Bi$_3$SbSe$_2$Te$_4$ (No. 160) by r2SCAN+D3(BJ)-ATM (remark: doubtful: it includes the strain energy of another functional's geometry) => heat of formation -0.27 eV/atom
V2B3 (Cmcm), +2% biaxial strain in the (001) plane, other dimensions held by MACE-MPA-0 (machine-learned potential) => strain energy 16.91 meV atom⁻¹, average in-plane normal stress (+ tensile, − compressive) 15.21 GPa